Computed values

At the HSE06 on r2SCAN+rVV10 geometries level, beryllium and germanium co-doped zinc blende AlN, 25 at.% Be and 25 at.% Ge on the cation sublattice (σ = 0, single SQS configuration, Al24Be12Ge12N48) (remark: not checked against measurements) shows a relative energy (wurtzite phase = 0) of 19.2 meV per formula unit.
At the HSE06 on r2SCAN+rVV10 geometries level, magnesium and silicon co-doped zinc blende Al0.75Sc0.25N, 8.33 at.% Mg and 8.33 at.% Si on the cation sublattice (σ = 0, single SQS configuration, Al28Sc12Si4Mg4N48) (remark: not checked against measurements) shows a relative energy (wurtzite phase = 0) of 116.0 meV per formula unit.
At the HSE06 on r2SCAN+rVV10 geometries level, strontium and silicon co-doped zinc blende AlN, 8.33 at.% Sr and 8.33 at.% Si on the cation sublattice (σ = 0, single SQS configuration, Al40Sr4Si4N48) (remark: not checked against measurements) shows a relative energy (wurtzite phase = 0) of 30.6 meV per formula unit.
At the HSE06 on r2SCAN+rVV10 geometries level, zinc blende Al0.75Sc0.25N with Hf on 4.17% of the cation sites and C on 4.17% of the anion sites (stress-free, one quasi-random Al34Sc12Hf2C2N46 cell) (remark: not checked against measurements) shows a relative energy (wurtzite phase = 0) of 123.2 meV per formula unit.
At the LDA level, Ga/La co-doped rocksalt AlN with 12.5% Ga and 12.5% La on the cation sites (σ = 0, single SQS configuration, Al36Ga6La6N48) (remark: the same calculation in r2SCAN+rVV10 missed its lab check) shows a relative energy (wurtzite phase = 0) of 408.0 meV per formula unit.
At the HSE06 on r2SCAN+rVV10 geometries level, Al0.75Sc0.25N:Si,C (rock salt, Si cation fraction 8.33%, C anion fraction 8.33%) (σ = 0, single SQS configuration, Al32Sc12Si4C4N44) (remark: the same calculation in r2SCAN+rVV10 missed its lab check) shows a relative energy (wurtzite phase = 0) of 261.6 meV per formula unit.
According to r2SCAN+rVV10, rock salt Al0.67Sc0.33N with C on 2.08% of the anion sites and O on 2.08% of the anion sites (σ = 0, single SQS configuration, Al32Sc16CN46O) (remark: this method missed its lab check) has a relative energy (wurtzite phase = 0) of 108.6 meV per formula unit.
At the r2SCAN+rVV10 level, layered hexagonal (held flat) Al0.67Sc0.33N with C on 4.17% of the anion sites and O on 4.17% of the anion sites (σ = 0, single SQS configuration, Al32Sc16C2N44O2) (remark: not checked against measurements) shows a relative energy (wurtzite phase = 0) of 87.0 meV per formula unit.
At the r2SCAN level, Si/C co-doped Al0.75Sc0.25N (4.17% Si on metal sites, 4.17% C on anion sites) constrained to the flat-layered hexagonal geometry (σ = 0, single SQS configuration, Al34Sc12Si2C2N46) (remark: not checked against measurements) shows a relative energy (wurtzite phase = 0) of 151.7 meV per formula unit.
At the r2SCAN level, indium and gadolinium co-doped zinc blende AlN, 16.7 at.% In and 16.7 at.% Gd on the cation sublattice (σ = 0, single SQS configuration, Al32In8Gd8N48) (remark: not checked against measurements) shows a relative energy (wurtzite phase = 0) of 42.2 meV per formula unit.
At the HSE06 on r2SCAN+rVV10 geometries level, Zn/Hf co-doped rocksalt Al0.75Sc0.25N with 2.08% Zn and 2.08% Hf on the cation sites (σ = 0, single SQS configuration, Al34Sc12HfZnN48) (remark: the same calculation in r2SCAN+rVV10 missed its lab check) shows a relative energy (wurtzite phase = 0) of 165.7 meV per formula unit.
At the HSE06 on r2SCAN+rVV10 geometries level, layered hexagonal AlN alloyed with Mg and Ge (4.17% and 4.17% of the cation sublattice, respectively), flat layers imposed (σ = 0, single SQS configuration, Al44Mg2Ge2N48) (remark: not checked against measurements) shows a relative energy (wurtzite phase = 0) of 227.0 meV per formula unit.
According to r2SCAN, layered hexagonal (held flat) ZnO with Y on 4.17% of the cation sites and compensating vacancies on 2.08% of the cation sites (stress-free, one quasi-random Zn45Y2O48 cell) (remark: not checked against measurements) has a relative energy (wurtzite phase = 0) of 122.1 meV per formula unit.
At the PBEsol level, layered hexagonal AlN alloyed with Ga and Y (4.17% and 4.17% of the cation sublattice, respectively), flat layers imposed (σ = 0, single SQS configuration, Al44Ga2Y2N48) (remark: not checked against measurements) shows a relative energy (wurtzite phase = 0) of 197.7 meV per formula unit.
According to PBEsol, beryllium and silicon co-doped zinc blende AlN, 25 at.% Be and 25 at.% Si on the cation sublattice (σ = 0, single SQS configuration, Al24Be12Si12N48) (remark: not checked against measurements) has a relative energy (wurtzite phase = 0) of 12.5 meV per formula unit.
At the HSE06 on r2SCAN+rVV10 geometries level, Zn/Mo co-doped rocksalt AlN with 25% Zn and 8.33% Mo on the cation sites (σ = 0, single SQS configuration, Al32Zn12Mo4N48) (remark: the same calculation in r2SCAN+rVV10 missed its lab check; an electronic state is unsure; a structure has almost no gap, so the k-mesh may be too coarse) shows a relative energy (wurtzite phase = 0) of 320.5 meV per formula unit.